DFT results

monoclinic HfO2 [P21/c], interstitial Hf, charge +3, spin 1/2, about C1 symmetry, nucleus: Hf with 7 O at 2.00 to 2.33 Å and 1 Hf at 2.56 Å, 2.56 Å from the atom with the most spin by hybrid DFT (HSE06) (remark: hardly checked against measurements for such a metal; the orbital term is left out, and may be large; the isotropic part lacks core polarization) => principal component of A(¹⁷⁷Hf) with the smallest absolute value 3.48 MHz, ¹⁷⁷Hf principal hyperfine coupling constant (middle by magnitude) 6.72 MHz, hafnium-177 hyperfine interaction tensor eigenvalue farthest from zero 47.4 MHz